Calculated properties

| Crystal | Symmetry | Case | Functional | Remark | ΔE_sub [eV] |
|---|---|---|---|---|---|
| IrCoGe4 | P4/mmm | In substituting for Ir, 1 in 4 | r2SCAN | - | 2.08 |
| Y3AlC3 | Pmma, No. 51 | Cd on the Al site (Cd_Al), substitution level 1/4 | SOGGA | doubtful: it includes the strain energy of another functional's geometry | 0.63 |
| Y5Ag | P4/mmm, No. 123 | Sc on the Y site (Sc_Y) (site 1 of 3), substitution level 1/20 | PET-OMAD-S (machine-learned potential) | - | 0.12 |
| Y2Rh3Ge | R-3m, No. 166 | Ga on the Ge site (Ga_Ge), substitution level 1/4 | r2SCAN | - | 0.14 |